Formula	Symmetry	Method	Result
C8H3Br2NO2	P-1	r2SCAN+rVV10	electron occupation of the 2p subshell per carbon atom 2.5; carbon 2p band centre (filled states only, valence band top at zero) -5.16 eV; electron occupation of the 1s subshell per hydrogen atom 0.6; hydrogen 1s band centre (filled states only, valence band top at zero) -6.46 eV; electron occupation of the 2p subshell per oxygen atom 4.6; oxygen 2p band centre (filled states only, valence band top at zero) -3.41 eV
Pd4PtBi2	C2/m	r²SCAN	electron occupation of the 6p subshell per bismuth atom 3.0; centre of gravity of the occupied Bi 6p states with respect to the Fermi energy -4.16 eV
Ga4AgPd3Y2	P-4m2	r²SCAN	electron occupation of the 4d subshell per yttrium atom 1.9; centre of gravity of the occupied Y 4d states with respect to the Fermi energy -2.30 eV; electron occupation of the 4d subshell per palladium atom 9.3; centre of gravity of the occupied Pd 4d states with respect to the Fermi energy -3.53 eV; electron occupation of the 4d subshell per silver atom 9.7; centre of gravity of the occupied Ag 4d states with respect to the Fermi energy -5.40 eV
Hf3As	C2/c	r²SCAN	electron occupation of the 5d subshell per hafnium atom 3.1; centre of gravity of the occupied Hf 5d states with respect to the Fermi energy -1.93 eV; electron occupation of the 4s subshell per arsenic atom 1.4; centre of gravity of the occupied As 4s states with respect to the Fermi energy -12.34 eV; electron occupation of the 4p subshell per arsenic atom 3.7; centre of gravity of the occupied As 4p states with respect to the Fermi energy -4.54 eV
Ca2MnPt4Ga3	P-4m2	r²SCAN	electron occupation of the 3d subshell per manganese atom 5.5; centre of gravity of the occupied Mn 3d states with respect to the Fermi energy -3.35 eV; electron occupation of the 5d subshell per platinum atom 9.1; centre of gravity of the occupied Pt 5d states with respect to the Fermi energy -3.71 eV; electron occupation of the 4s subshell per gallium atom 1.4; centre of gravity of the occupied Ga 4s states with respect to the Fermi energy -6.90 eV
Cs(NH3)OH	C2/m	r2SCAN+rVV10	electron occupation of the 1s subshell per hydrogen atom 0.4; hydrogen 1s band centre (filled states only, valence band top at zero) -5.62 eV
C2H10Co2F4N2O6P2	C2/c	r2SCAN+rVV10	electron occupation of the 2p subshell per carbon atom 2.8; carbon 2p band centre (filled states only, valence band top at zero) -6.78 eV; electron occupation of the 3p subshell per phosphorus atom 1.0; phosphorus 3p band centre (filled states only, valence band top at zero) -7.19 eV; electron occupation of the 2p subshell per oxygen atom 5.1; oxygen 2p band centre (filled states only, valence band top at zero) -4.86 eV
ordered K1.5Li1.5As	R-3m	r2SCAN+rVV10	electron occupation of the 3p subshell per potassium atom 6.0; potassium 3p band centre (filled states only, valence band top at zero) -14.14 eV; electron occupation of the 4s subshell per arsenic atom 1.7; arsenic 4s band centre (filled states only, valence band top at zero) -8.62 eV; electron occupation of the 4p subshell per arsenic atom 4.8; arsenic 4p band centre (filled states only, valence band top at zero) -0.44 eV
gold monoselenide	C2/c	r²SCAN	electron occupation of the 5d subshell per gold atom 9.5; centre of gravity of the occupied Au 5d states with respect to the Fermi energy -4.31 eV; electron occupation of the 4p subshell per selenium atom 4.5; centre of gravity of the occupied Se 4p states with respect to the Fermi energy -3.94 eV
Cu2GeTe2Se	Imm2	r2SCAN+rVV10	electron occupation of the 3d subshell per copper atom 9.8; centre of gravity of the occupied Cu 3d states with respect to the Fermi energy -2.60 eV; electron occupation of the 4s subshell per germanium atom 1.5; centre of gravity of the occupied Ge 4s states with respect to the Fermi energy -9.18 eV; electron occupation of the 4p subshell per germanium atom 2.3; electron occupation of the 5s subshell per tellurium atom 1.8
Rb2MnU3O11	R-3c	r2SCAN+U	electron occupation of the 5f subshell per uranium atom 2.4; uranium 5f band centre (filled states only, valence band top at zero) -2.35 eV; electron occupation of the 2p subshell per oxygen atom 4.6; oxygen 2p band centre (filled states only, valence band top at zero) -2.69 eV
ZnRhCa4	C2/c	r²SCAN	electron occupation of the 4d subshell per rhodium atom 9.0; centre of gravity of the occupied Rh 4d states with respect to the Fermi energy -1.94 eV; electron occupation of the 3d subshell per zinc atom 10; centre of gravity of the occupied Zn 3d states with respect to the Fermi energy -7.28 eV